Simulation summary

HfO4Si (C2, No. 5) by PBEsol → mean distance d_avg of the 4 nearest atoms from the Hf site 1.926 Å
HfSi5W3 (Cm, No. 8) by r²SCAN → mean distance d_avg of the 4 nearest atoms from the Hf site 2.586 Å
Ge2Hf3O12Si (P2, No. 3) by PBE → mean distance d_avg of the 4 nearest atoms from the Hf site 1.952 Å
Ge3Hf3N8 (Cc, No. 9) by PBE → mean distance d_avg of the 4 nearest atoms from the Hf site 2.055 Å